DFT results

hexagonal Zn(NO2)F3 (P6_3/m)
functional: the Bethe-Salpeter equation for an X-ray absorption spectrum (on r2SCAN's bands)
BSE-calculated cross-section σ at the first peak of the nitrogen K-edge NEXAFS spectrum: 15.39 Mb

27R-SiC
functional: r2SCAN
shear modulus: 202 GPa
tensile modulus: 468 GPa
measured: SiC (phase not stated): shear modulus = 187 GPa (ceramic); SiC (α (mainly 6H), P63mc): Young's modulus = 410 GPa (ceramic, 99.3% dense, sintered with 3700 ppm B, minor graphite)